DFT results

Be2Cu4SnGeS8 [C2] / HSE06 (remark: doubtful: it includes the strain energy of another functional's geometry) / energy of mixing from BeCu2GeS4 and BeCu2SnS4 in the I-4 structure: 4.993 meV/atom